First-principles data

Crystal	Symmetry	System	Method	Remark	Result
beta-Si₃N₄	P6₃/m, hexagonal	point defect Cr_Si, spin-polarized, total moment 2 μB at charge state 0 and 3 μB at charge state -1	HSE06 + one-dimensional multiphonon theory	from an extrapolated curve; other routes probably dominate; depends on where the coupling is taken; such values missed their lab check badly, and real capture can be far faster	direct multiphonon hole capture cross-section at 300 K, charge state -1 8e-22 cm²; direct multiphonon hole capture cross-section at 150 K, charge state -1 8.1e-22 cm²; direct multiphonon hole capture cross-section at 450 K, charge state -1 1.6e-21 cm²; hole trapping coefficient at 300 K via direct multiphonon emission, trap charge state -1 prior to capture 9.3e-15 cm³/s; apparent activation energy Eσ for hole capture at charge -1, from the cross-section near 300 K 0.03 eV
monoclinic Ga₂O₃	-	point defect Li_Ga, Ga site in a shell of 4 O, mean radius 1.84 Å, charge states -1 and -2 with net moments of 1 μB and 0 μB respectively, the -2 state being metastable	DD-r²SCAN + one-dimensional multiphonon theory with HSE06 coupling	depends on where the coupling is taken; such values missed their lab check badly, and real capture can be far faster	direct MPE electron capture cross section at 300 K (initial charge -1) 6.5e-24 cm²
alpha-Al₂O₃	R3̄c, rhombohedral	point defect Br_O, overall spin moment 1 μB when the defect charge is +4, 2 μB when it is +3, metastable arrangement when it is +3	HISS + one-dimensional multiphonon theory with HSE06 coupling	it has rearranged away from the named sites; one charge is never the lowest (negative U); the spin is unsure; an unsure charge correction; the repulsion is overstated; such values missed their lab check badly, and real capture can be far faster	direct multiphonon hole capture cross-section at 300 K, charge state +3 1.5e-23 cm²
hexagonal GaN	-	nearest-neighbor Hᵢ–Li_Ga pair, spin-polarized, total moment 1 μB at charge state 0 and 0 μB at charge state -1	HISS + one-dimensional multiphonon theory with HSE06 coupling	from an extrapolated curve; near or past the s-wave limit, so it only shows fast capture; such values missed their lab check badly, and real capture can be far faster	direct multiphonon hole capture cross-section at 300 K, charge state -1 8.3e-13 cm²